Calculated properties

Compound  System  Method  Remark  Result
N_O with added H near the a-HfO2/a-InGa3Zn2O8 interface  6.4 angstroms inside the InGa3Zn2O8 (amorphous) from interface 1  HSE06  one site in one model; includes a wider rearrangement of the stack; its depth differs with its charge; not checked against measurements  E_bind of H (isolated-atom reference, positive = stable against loss of the atom), EF at the amorphous InGa3Zn2O8 VBM 5.59 eV
substitutional B on the Si site with added H near the SiO2/Si(001) interface  3.7 Å from interface 1 on the Si side  HSE06  one site in one model; not checked against measurements  binding energy relative to an isolated H atom with the Fermi level at the Si valence band maximum (positive = bound) 2.38 eV; energy required to remove H as a free atom with EF at the center of the Si bandgap 1.82 eV; hydrogen binding energy referenced to the free atom for a Fermi level at the silicon conduction band edge (positive when bound) 1.26 eV
N in place of O with additional H near the interface of amorphous SiO2 atop amorphous InGaZnO4 in model 2  1.5 angstroms inside the InGaZnO4 (amorphous) from interface 1  HISS  one site in one model; the passivant doesn't stay bonded at the defect; not checked against measurements  binding energy Eb referenced to an isolated H atom, positive for a bound state, with the defect charge unchanged at +1 3.22 eV
tungsten in place of indium plus added hydrogen close to where amorphous Al2O3 meets the (001) surface of bixbyite-phase In2O3  3.7 Å deep in bixbyite-phase In2O3, relative to interface 1  r2SCAN  one site in one model; the passivant doesn't stay bonded at the defect; not checked against measurements  binding energy Eb referenced to an isolated H atom, positive for a bound state, with the defect charge unchanged at +3 2.04 eV; binding energy Eb referenced to an isolated H atom, positive for a bound state, with the defect charge unchanged at +2 1.67 eV; binding energy EB of H (free-atom reference, εF = E_VBM of cubic bixbyite In2O3, positive for exothermic binding) 3.52 eV; H binding energy Eb (free-atom reference, positive if bound, EF at bixbyite In2O3 midgap) 2.69 eV; binding energy with respect to free atomic hydrogen for a Fermi level at the conduction-band edge of bixbyite-type In2O3 (positive means favourable) 2.04 eV
near-interfacial V_O defect with one H atom added, a-Al2O3 on a-In3GaZn2O8  0.4 angstroms inside the Al2O3 (amorphous) from interface 1  HSE06  one site in one model; not checked against measurements  binding energy Eb referenced to an isolated H atom, positive for a bound state, with the defect charge unchanged at +1 3.75 eV
Ga dangling bond (backed by three N) with added H near the interface of SiO2 on the polar faces of GaN  depth 0.7 Å in the GaN, Ga-polar (0001) face against SiO2, interface 1  HSE06  one site in one model; a lower structure may be missing; not checked against measurements  binding energy Eb referenced to an isolated H atom, positive for a bound state, with the defect charge unchanged at 0 3.34 eV; binding energy with respect to free atomic hydrogen for a Fermi level at the GaN conduction-band edge (positive means favourable) 3.34 eV
N dangling bond (back-bonded to two Si atoms) with added H near the Si4O5N2/Si(001) interface  4.5 angstroms inside the Si4O5N2 (amorphous) from interface 2  HISS  one site in one model; a lower structure may be missing; not checked against measurements  binding energy Eb referenced to an isolated H atom, positive for a bound state, with the defect charge unchanged at 0 5.06 eV; binding energy relative to an isolated H atom with the Fermi level at the Si valence band maximum (positive = bound) 5.00 eV; energy required to remove H as a free atom with EF at the center of the Si bandgap 4.30 eV; hydrogen binding energy referenced to the free atom for a Fermi level at the silicon conduction band edge (positive when bound) 3.59 eV
As dangling bond (backed by one Al, one Ga and one In) with added H near the interface of Al2O3 on As-terminated In0.5Ga0.5As(001)  depth 1.1 Å in the In0.5Ga0.5As, upper As-terminated (001) face against Al2O3, interface 1  HISS  one site in one model; a lower structure may be missing; not checked against measurements  binding energy Eb referenced to an isolated H atom, positive for a bound state, with the defect charge unchanged at 0 2.87 eV; binding energy of H in the p-type limit (EF at the In0.5Ga0.5As VBM, free-atom reference, positive if bound) 2.20 eV; binding energy relative to an isolated H atom with the Fermi level at midgap of In0.5Ga0.5As (positive = bound) 2.61 eV; binding energy with respect to free atomic hydrogen for a Fermi level at the In0.5Ga0.5As conduction-band edge (positive means favourable) 2.80 eV